Calculated properties

Task: estimate the HSE result for Li<sub>2</sub>CuTaSe<sub>4</sub> (space group #111).
Answer: net magnetic moment 0.00 μB per atom

Q: What does rev-vdW-DF2 give for SrCa3Bi2O2 (space group Fmm2)?
A: The net magnetic moment is 0.00 μB per atom.

Task: estimate the r²SCAN result for Ag<sub>7</sub>O<sub>8</sub>(SO<sub>4</sub>) (space group #216).
Answer: net magnetic moment 0.00 μB per atom

Q: What does vdW-DF3-opt2 give for Na<sub>4</sub>Bi<sub>3</sub> (space group #139)?
A: The net magnetic moment is 0.00 μB per atom.

Q: What does r²SCAN give for Ba<sub>3</sub>AlN<sub>3</sub> (space group #14)?
A: The net magnetic moment is 0.00 μB per atom.

Task: estimate the r2SCAN+rVV10 result for Ag<sub>2</sub>CuVO<sub>4</sub> (space group #1).
Answer: net magnetic moment 0.00 μB per atom

Task: estimate the r²SCAN result for Y2SeS2 (space group P-3m1).
Answer: net magnetic moment 0.00 μB per atom

Q: What does r²SCAN give for Y5Pt2In4 (space group Pbam)?
A: The net magnetic moment is 0.00 μB per atom.

Q: What does r²SCAN give for PdPt<sub>4</sub>S<sub>5</sub> (space group #66)?
A: The net magnetic moment is 0.00 μB per atom.

Task: estimate the r2SCAN+rVV10 result for NaLiSb<sub>2</sub> (space group #14).
Answer: net magnetic moment 0.00 μB per atom

Q: What does GGA-PBEsol give for Ni<sub>3</sub>H<sub>2</sub>Se (space group #139)?
A: The net magnetic moment is 0.00 μB per atom.

Task: estimate the r2SCAN+rVV10 result for Hf3O2S4 (space group Pnnm).
Answer: net magnetic moment 0.00 μB per atom